1. AgCuAsO<sub>4</sub> in I-4, shear strain of +1.5% between the [100] and [001] directions: HSE06 (remark: doubtful: it relaxed to a cell whose proportions differ from the given one's by over 8%) largest on-site spin moment 0.789 μB, strain energy 0.197 meV per atom, shearing stress (τ) 0.290 GPa
2. Mg<sub>2</sub>Zn<sub>2</sub>SSe<sub>3</sub> in P3m1: PBEsol mean atomic volume 23 Å³ per atom